We ran r2SCAN+rVV10 on a full inhibitor layer of ethanol (bound by EtOH + OH* → C2H5O* + H2O) on (0001) surface of wurtzite CoO bearing 5.7 bridging OH groups per square nanometre, representing cobalt native oxide (1.40 nm² cell, 5.7 molecules per nm²) and found that its mean interatomic distance of the O-Co bonds to the surface is 2.09 Å, its mean Bader (QTAIM) charge of a molecule's largest adsorbed fragment is -0.69 e and its change in the surface-normal dipole moment per cell compared with the uninhibited surface, positive if its positive end is on the vacuum side is 0.54 e Å.